DFT results

Within scalar-relativistic PBE0, a neutral B atom interacting with a neutral Sr atom in vacuum (collision: head-on, energy: CM frame, electronic state: lowest found) (remark: not checked against measurements) is found to have a r$_{min}$ at 1 eV of 1.867 Å, a r$_{min}$ at 3 eV of 1.674 Å, a r$_{min}$ at 10 eV of 1.353 Å, a r$_{min}$ at 30 eV of 1.083 Å, a r$_{min}$ at 100 eV of 0.815 Å and a r$_{min}$ at 300 eV of 0.575 Å.
atomic O adsorbed on bare Cu(111) (coverage 1.14 per nm²) was studied in r2SCAN+rVV10, where its minimum O-Cu distance between adsorbate O and surface Cu equals 1.87 Å.
the gas-phase DI process e⁻ + CHF=CF → 2e⁻ + C$_2$F$_2$⁺ + H (parent molecule: 1,2-difluorovinyl radical) was studied in ωB97M-V//ωB97X-D3(BJ) (remark: not checked against measurements), where its thermodynamic threshold energy at 0 K equals 13.54 eV.
A Ga atom (with a share of the trapped electrons; neighbours O at 1.88, 1.88 and 1.94 Å; nearest metal In at 2.84 Å; 1.5 Å from the defect) at an O vacancy (charge 0; the missing O was bonded to 2 In and 1 Ga; nearest metals Ga at 1.5 Å, In at 1.8 Å, In at 2.5 Å, Ga at 3.4 Å and Zn at 3.5 Å) in amorphous In-Ga-Zn-O (In:Ga:Zn = 3:1:2) was studied in r2SCAN (remark: such values missed their lab check; a learned potential made the glass), where its ⁷¹Ga C_Q equals -9.8 MHz and its η (EFG) equals 0.35.
A Zn atom (bonded to 4 O; to 5 O without the defect; 3.15 Å from the defect) at interstitial H (charge -1; as H on metal; nearest metals Ga at 1.6 Å, Ga at 2.4 Å, Ga at 2.9 Å, Ga at 3.0 Å and Zn at 3.1 Å) in amorphous Ga-Zn oxide (Ga:Zn = 5:1) was studied in r2SCAN (remark: such values missed their lab check; a learned potential made the glass; usually not the lowest form at this charge), where its ⁶⁷Zn quadrupolar coupling constant C_Q equals 17.9 MHz and its η (EFG) equals 0.56.
A substitutional sodium impurity at the titanium site (Na$_{Ti}$) in macedonite (lead titanium oxide) (each chemical potential set to the energy per atom of the pure element) was studied in rev-vdW-DF2 with HSE06 band edges (remark: not checked against measurements), where its formation energy with the Fermi level at midgap equals 5.35 eV and its defect charge state q (E$_F$ at midgap) equals -3 e.
AlB$_2$ (aluminium diboride) in P6/mmm, no. 191 (geometry optimized at the r²SCAN level) was studied in HSE06, where its Fermi velocity averaged over the Fermi surface equals 17.0 ×10⁵ m/s.
CN adlayer on the Al-terminated θ-CuAl$_2$(001) surface (1.46 nm² surface supercell) was studied in RPBE//rev-vdW-DF2 (remark: not checked against measurements), where its average formation energy ΔE$_{form}$ per adsorbed species at 0.7 adsorbates/nm², with gaseous CH$_4$, NH$_3$ and H$_2$ as references equals 2.54 eV and its average formation energy ΔE$_{form}$ per adsorbed species at 2.7 adsorbates/nm², with gaseous CH$_4$, NH$_3$ and H$_2$ as references equals 2.62 eV.
Within HSE06 (relaxed in HSE06), H interstitial in amorphous In-Ga-O (In:Ga = 2:1) (N = 180 atoms, sample 8) (remark: a learned potential made the glass; not checked against measurements; the RPA puts such levels lower in energy) is found to have an E$_{CBM}$ − ε(+1/-1) for the lowest-energy site at each q (hydride only at q = -1) of -1.23 eV and an E$_{CBM}$ − ε(+1/-1), each charge state in its own ground-state site of -0.86 eV.
Within rev-vdW-DF2, ScBr$_3$ (scandium(III) bromide) in R$\bar{3}$, no. 148 (remark: has imaginary modes) is found to have a V/N of 30.4 A^3/atom.
Within LAK on r2SCAN geometries, an O atom (bonded to 3 In; to 2 In and 2 Zn without the defect; 3.49 Å from the defect) at interstitial H (charge -1; as a hydroxyl; nearest metals Zn at 2.3 Å, Zn at 2.3 Å, Zn at 2.5 Å, In at 2.6 Å and Ga at 2.7 Å) in amorphous In-Ga-Zn-O (In:Ga:Zn = 5:1:6) (remark: such values missed their lab check; a learned potential made the glass; it may ionize in a larger cell; metals trap two of the electrons, and in HSE06 such forms are almost never as stable as charge +1; includes a lasting rearrangement of the glass) is found to have a nuclear quadrupole coupling constant C_Q of ¹⁷O of 3.72 MHz.
Within optB88-vdW//r2SCAN+rVV10, an inhibitor layer of trimethoxy(propyl)silane (bound by Si(nPr)(OMe)3 + H* → SiC5H13O2* + CH4O) on OH/NH-covered β-Si$_3$N$_4$(0001), with 6.0 OH nm⁻² and 6.0 NH nm⁻² (1.50 nm² surface unit cell) (remark: r2SCAN+rVV10 missed its lab check on layers' densities and losses; the slab has a lower form; this layer may not form) is found to have a full-layer coverage, until sites run out or further molecules gain over 0.5 eV less than the first of 2.0 molecules per nm².
SiF$_3$* → SiF$_2$* + F* on Ir(111) was studied in optB88-vdW//rev-vdW-DF2 (remark: the same calculation in rev-vdW-DF2 missed its lab check), where its reaction barrier measured from the adsorbed reactant equals 1.61 eV.
Within r2SCAN-D4//ωB97X-D3(BJ), ScCl$_3$(AsH$_3$) → ScCl$_2$(AsH$_3$) + Cl (gas phase) (remark: not checked against measurements) is found to have a dissociation energy at 0 K of 5.32 eV.
A Zn atom (bonded to 3 O; 3.69 Å from the defect) at interstitial H (charge -1; as a hydroxyl; nearest metals Ga at 2.3 Å, Zn at 2.4 Å, In at 2.6 Å, Zn at 2.9 Å and In at 3.0 Å) in low-density amorphous InGaZnO$_4$ (4.75 g/cm³) was studied in r2SCAN (remark: not checked against measurements; a learned potential made the glass; metals trap two of the electrons, and in HSE06 such forms are almost never as stable as charge +1; without the cell's charged background, about 0.2 eV higher per unit of positive charge; with the core hole its sign may differ), where its initial-state contribution to the Zn 1s binding energy shift from the average over Zn atoms in the defect-free film equals 0.52 eV and its initial-state Zn 1s core-level binding energy shift relative to the same atom in the defect-free structure equals -0.04 eV.
Within rev-vdW-DF2//r2SCAN+rVV10, the etch step *WCl5 + *Cl → WCl6(g) (the W is an adatom, and takes Cl from the terrace) on Cl-covered W(110) (3.5 Cl atoms per nm² on the terrace) (surface unit cell of 1.13 nm²) (remark: not checked against measurements) is found to have an energy of reaction with the products at infinite separation of 6.92 eV.